{"compound": "molybdenum", "space_group": "Im-3m, #229", "system": "Cl in an interstitial position (Cl_i)", "method": "r2SCAN meta-GGA", "remark": "not checked against measurements; may not be converged with the cell's size", "formation energy relative to the most stable Cl site [eV]": 2.88}
{"compound": "(010) titanium monosilicide surface", "space_group": "Pnma, #62", "system": "axes: 6.5 × 3.6 × 5.0 Å", "method": "r2SCAN+rVV10//rev-vdW-DF2", "remark": "not checked against measurements", "work function [eV]": 4.04}
{"compound": "a-SiN:H with 20 at.% H (Si44N62H26 model)", "system": "reaction Si-H + NH3 → Si-NH2 + H2 of one molecule with one Si-H bond, local environment of one 1.49 Å bond selected for low product-state energy: target Si linked to 1 H and 3 N, outgoing H to 1 Si", "method": "rev-vdW-DF2 on r2SCAN+rVV10 geometries", "remark": "barely checked against measurements; the glass is a bond-switching model; probably about 0.2 eV too low, to judge by coupled cluster on molecules", "energy of the activated complex relative to the free gas and the bare glass [eV]": 1.94, "activation barrier ΔE‡ referenced to the molecule's most stable precursor state at the bond [eV]": 2.62}
{"compound": "a-GaZnO (Ga:Zn = 5:1)", "system": "O atom (bonded to 4 Ga; 3.13 Å from the defect) at interstitial H (charge +1; as a hydroxyl; nearest metals Ga at 2.5 Å, Zn at 2.6 Å, Ga at 2.8 Å, Ga at 3.4 Å and Zn at 3.5 Å)", "method": "HSE06 on r2SCAN geometries", "remark": "such values missed their lab check; a learned potential made the glass; includes a lasting rearrangement of the glass", "electric quadrupole coupling constant C_Q of the O-17 nucleus [MHz]": -1.32}
{"compound": "Si–Si bond rupture in aqueous medium with HF as the etching species (silicon represented by the cluster SiH2(OH)–SiH3)", "system": "associative attack at 1 molar etchant, with 3 more water molecules included explicitly", "method": "ωB97M-V/C-PCM//B3LYP-D4", "remark": "this method missed its lab check; in ωB97M-V/SMD it lies below a neighboring minimum, so is no barrier from that side", "Gibbs energy change at 25 °C on going from the separated reactants to transition state 1 (Si-F formation accompanied by 2 H transfers) [kJ mol⁻¹]": 62.7, "Gibbs energy ΔG of transition state 3 (involving 3 hydrogen transfers) at 25 °C referenced to the reactants at infinite separation [kJ mol⁻¹]": 81.5}
{"compound": "NO adsorption complex on clean Rh(111)", "system": "intact molecule, surface coverage 1.01 nm^-2", "method": "rev-vdW-DF2", "remark": "the same calculation in r2SCAN+rVV10 missed its lab check", "adsorbate binding energy E_b (more negative = stronger binding) [eV]": -2.66}
{"compound": "surface dissociation step Al(CH2CHCH2)Cl* + * → Al(CH2CHCH2)* + Cl* on Al/Ni-terminated NiAl(110)", "method": "optB88-vdW//rev-vdW-DF2", "remark": "this method puts whole depositions too far uphill", "ΔE_r (each adsorbed species calculated separately) [eV]": 0.60}
{"compound": "gas-phase reaction WO2(OiPr)2 → WO2(OH)(OiPr) + propene", "method": "transition-state theory on r2SCAN-D4//PBE0-D3(BJ)", "remark": "not checked against measurements", "log10 k_uni (s⁻¹) in the high-pressure limit at 200 °C": -7.9, "log10 k_uni (s⁻¹) in the high-pressure limit at 300 °C": -4.0, "log10 k_uni (s⁻¹) in the high-pressure limit at 400 °C": -1.3}